According to r2SCAN with HSE06 band edges, the Ru(i) defect in ordered Sc0.125Al0.875N in Cm, #8 (chemically ordered alloy) (remark: a lower state may be missing) has a most positive thermodynamically stable charge state of 3 e and a lowest stable charge state of -2 e.
According to dielectric-dependent range-separated hybrid r2SCAN, N_Se in free-standing monolayer 2H-MoSe2 has a maximum stable defect charge q_max of 1 e and a most negative stable charge state of -1 e.
At the DD-RSH-CAM level, the Sc(Mg) defect in rutile magnesium fluoride (remark: this method missed its lab check) shows a most positive thermodynamically stable charge state of 1 e.
At the DD-RSH-CAM level, the As(O) defect in tetragonal barium titanate in P4mm, #99 (substitutional site 1b, coordination number 2 with Ti ligands, mean bond length at the site 2.05 Å) (remark: the perfect host is probably unstable at 0 K; a further charge may be stable; this method missed its lab check) shows a most positive thermodynamically stable charge state of 5 e and a lowest stable charge state of -1 e.
According to r2SCAN with HSE06 band edges, the La(Zr) defect in m-zirconia (remark: this method missed its lab check) has a most positive thermodynamically stable charge state of 1 e and a lowest stable charge state of -1 e.
According to DD-RSH-CAM, Rh on Ga's site in CuAu-ordered GaAlAs2 in P-4m2 (an ordered alloy) (remark: a charge may not be stable) has a most positive thermodynamically stable charge state of 2 e and a lowest stable charge state of -2 e.
At the r2SCAN+rVV10 with HSE06 band edges level, the Ru(i) defect in B3 aluminum antimonide (remark: a lower state may be missing; a charge may not be stable; a further charge may be stable) shows a most positive thermodynamically stable charge state of 2 e and a lowest stable charge state of -2 e.
According to dielectric-dependent range-separated hybrid r2SCAN, Bi_S in free-standing monolayer 2H-MoS2 has a maximum stable defect charge q_max of 1 e and a most negative stable charge state of -1 e.
At the r2SCAN with HSE06 band edges level, the Co(i) defect in zinc-blende ZnSe (remark: a lower state may be missing; a further charge may be stable) shows a most positive thermodynamically stable charge state of 2 e and a lowest stable charge state of 0.00 e.
At the r2SCAN with HSE06 band edges level, interstitial Ni in HfO2 in Pca21 (remark: a lower state may be missing; the carriers may be the host's own; a charge may not be stable; a further charge may be stable) shows a most positive thermodynamically stable charge state of 4 e.
At the HSE level, the Pt(Si) defect in diamond cubic silicon shows a most positive thermodynamically stable charge state of 1 e and a lowest stable charge state of -1 e.
According to DD-RSH-CAM, I on Te's site in ZnTe in F-43m (remark: this method missed its lab check) has a most positive thermodynamically stable charge state of 1 e and a lowest stable charge state of -1 e.
At the r2SCAN with HSE06 band edges level, the Pt(In) defect in indium gallium zinc oxide in R3m, #160 (remark: a further charge may be stable) shows a most positive thermodynamically stable charge state of 1 e and a lowest stable charge state of 0.00 e.
At the DD-RSH-CAM level, P on S's site in wurtzite CdS in P63mc (remark: a charge may not be stable; this method missed its lab check) shows a most positive thermodynamically stable charge state of 4 e.
According to r2SCAN with HSE06 band edges, the Al(i) defect in 3C-silicon carbide in F-43m, #216 (remark: a lower state may be missing; a further charge may be stable) has a most positive thermodynamically stable charge state of 3 e and a lowest stable charge state of 1 e.
At the r2SCAN+rVV10 with HSE06 band edges level, the Al(Ge) defect in cristobalite-like germanium diselenide in I-42d, #122 (remark: a further charge may be stable; this method missed its lab check) shows a most positive thermodynamically stable charge state of 0.00 e and a lowest stable charge state of -1 e.